{"compound": "isolated Be⁰–N⁰ atom pair", "system": "lowest electronic state found, relative to the separate atoms", "method": "scalar-relativistic PBE0", "remark": "not checked against measurements", "interaction energy (0.05 Å apart) [eV]": 5947.1, "interaction energy (0.07 Å apart) [eV]": 3829.4, "interaction energy (0.1 Å apart) [eV]": 2328.1, "interaction energy (0.125 Å apart) [eV]": 1666.1, "interaction energy (0.15 Å apart) [eV]": 1242.4, "interaction energy (0.2 Å apart) [eV]": 741.7}
{"compound": "P21/c HfO₂ with 12.5% of the cations replaced by Al, charge-balanced by O vacancies at 3.12% site concentration", "system": "clamped to the polar phase's (001) plane at +2% biaxial strain, in its own lowest orientation, one quasi-random Hf28Al4O62 cell", "method": "r²SCAN+rVV10", "volume per cation site [Å³]": 33.86, "mean in-plane stress (positive if tensile) [GPa]": 1.7}
{"compound": "pristine (100) face of TiN", "system": "ordered monolayer of the carboxylic acid C3H6O2 (R-COOH → RCOO* + ½ H2, R = ethyl)", "method": "optB88-vdW on rev-vdW-DF2 geometries", "remark": "not checked against measurements; a small difference, which magnifies errors", "reaction energy per added molecule (on going from 3.20 to 3.74 per nm², negative if favourable) [eV]": -2.8, "reaction energy per added molecule (on going from 3.74 to 4.48 per nm², negative if favourable) [eV]": -2.8}
{"compound": "fcc Rh Σ3(112)[1-10] symmetric tilt GB with F solute", "system": "substituting for Rh, 5.65 solute atoms per nm²", "method": "r2SCAN", "shortest F-Rh distance [Å]": 2.13, "Bader charge of the F solute [e]": -0.65, "expansion normal to the boundary, relative to the clean one [Å]": -0.01}
{"compound": "dissociative electron attachment to gas-phase MnF₃ yielding MnF₂⁻ + F", "method": "r²SCAN-D4//ωB97X-D3(BJ)", "remark": "not checked against measurements", "thermochemical threshold energy at 0 K [eV]": 2.62}
{"compound": "unsupported (110) nanosheet comprising 8 cationic layers of t-Hf₀.₅Zr₀.₅O₂ (P42/nmc)", "system": "indexed on a 3.6 × 3.6 × 5.2 Å cell, Hf and Zr in alternate planes, in-plane lattice relaxed, with areas as cut, bare", "method": "r²SCAN+rVV10", "remark": "the same calculation in HSE06 missed its lab check; the k-mesh can miss a band edge", "ionisation energy (from the bulk band edge, mean of both faces) [eV]": 8.29}
{"compound": "Σ21 (4-21)[11-2] symmetric tilt grain boundary in bcc Mo", "method": "PBEsol", "remark": "not checked against measurements", "work of separation [J/m²]": 4.76}
{"compound": "cyclo-C(CH₂)CHCHCHCH/Al₃Sc(111) (Al/Sc termination)", "method": "detailed balance with unit sticking on RPBE//rev-vdW-DF2", "remark": "the same calculation in rev-vdW-DF2 missed its lab check on binding energies", "log10 of the desorption rate constant in s⁻¹ (200 °C)": 5.8, "log10 of the desorption rate constant in s⁻¹ (300 °C)": 7.9, "log10 of the desorption rate constant in s⁻¹ (400 °C)": 9.3}
{"compound": "amorphous InGaZnO4", "system": "Zn atom (neighbours O at 1.90, 1.93, 1.98 and 2.03 Å; nearest metal Ga at 2.99 Å; 2.45 Å from the defect) at interstitial H (charge +1; as a hydroxyl; nearest metals Ga at 2.3 Å, Zn at 2.5 Å, Zn at 2.5 Å, In at 2.6 Å and Zn at 2.7 Å)", "method": "r2SCAN", "remark": "such values missed their lab check; a learned potential made the glass", "quadrupole coupling C_Q of ⁶⁷Zn [MHz]": 20.7, "field-gradient asymmetry η": 0.34}
{"compound": "non-crystalline Si₃N₄ with 4.3 surface NH₂ and 4.3 surface NH per square nanometer", "system": "reaction N-H* + Hf(MeCp)2Me(OMe) → N-Hf(MeCp)2(OMe)* + CH4 (Hf(MeCp)2Me(OMe) = methoxo(methyl)bis(methylcyclopentadienyl)hafnium) at a full inhibitor layer of acetylacetone (enol) (bound by Hacac + NH2* → C5H7O2* + NH3; 3.4 per nm²), 1.16 nm² cell", "method": "HSE06-D3(BJ)//r²SCAN+rVV10", "remark": "not checked against measurements; from a constrained structure, not a true saddle; its edge-sharing tetrahedra may be unusually reactive; one patch of a glass that a learned potential made; the slab has a lower form", "transition-state energy (relative to the separated reactants) [eV]": 7.19, "activation barrier (from the adsorbed state) [eV]": 8.02, "shift of the transition-state energy by the inhibitor (inhibited less uninhibited surface, each at its best site) [eV]": 7.27}
{"compound": "tetragonal tantalum nitride (Ta₄N₃)", "space_group": "I4/mmm, no. 139", "system": "Alᵢ migration, an ordered alloy", "method": "PBEsol on r²SCAN geometries", "remark": "not checked against measurements", "migration barrier (within the (001) plane) [eV]": 3.26, "upper bound on the migration barrier (in all three dimensions) [eV]": 4.49, "solution energy at the highest saddle (against bulk Al) [eV]": 9.03}
{"compound": "reaction HCl* + O* → OH* + Cl* on Al-terminated θ-CuAl2(001)", "method": "optB88-vdW//rev-vdW-DF2", "remark": "the same calculation in rev-vdW-DF2 missed its lab check; no saddle, as the path falls straight to the products; the top lies below the separated reactants or products", "energy of the proposed path's top above the separately adsorbed reactants [eV]": -0.10}
{"compound": "non-crystalline In-Zn oxide of metal composition In:Zn = 5:1", "system": "In atom (bonded to 6 O; 3.69 Å from the defect) at interstitial H (charge -1; as H on metal; nearest metals In at 2.0 Å, In at 2.0 Å, In at 2.7 Å, In at 3.1 Å and In at 3.2 Å)", "method": "LAK on r²SCAN geometries", "remark": "such values missed their lab check, which had only other elements; a learned potential made the glass; usually not the lowest form at this charge; includes a lasting rearrangement of the glass; the sign means little, as η is near 1", "quadrupole coupling C_Q of ¹¹⁵In [MHz]": -119}
{"compound": "bare W(110)", "system": "reaction HfCl4 → HfCl3* + Cl* at a full inhibitor layer of (dimethylamino)trimethylsilane (bound by SiMe3(NMe2) → SiC5H14N* + ½ H2; 2.0 per nm²), less one molecule per cell,, 1.48 nm² cell", "method": "r²SCAN+rVV10", "remark": "not checked against measurements", "transition-state energy (relative to the separated reactants) [eV]": -3.39, "activation barrier (from the adsorbed state) [eV]": 0.27, "shift of the transition-state energy by the inhibitor (inhibited less uninhibited surface, each at its best site) [eV]": -0.37, "reaction energy (from the separated reactants to the adsorbed products) [eV]": -3.46}
{"compound": "wurtzite Al₀.₇₅Sc₀.₂₅N containing 16.7 at.% yttrium relative to total cations", "system": "(0001) film at -2% biaxial strain, one quasi-random Al28Sc12Y8N48 cell", "method": "r²SCAN+rVV10", "mean Born effective charge of N (perpendicular to c) [e]": -2.84, "mean Born effective charge of N (along c) [e]": -2.95}
{"compound": "P21/c HfO₂ with 18.8% of the cations replaced by Cr, charge-balanced by O vacancies at 4.69% site concentration", "system": "stress-free, one quasi-random Hf26Cr6O61 cell", "method": "r²SCAN+rVV10", "mean Bader charge of Cr [e]": 1.85, "mean Bader charge of Hf [e]": 2.71, "mean Bader charge of O [e]": -1.34}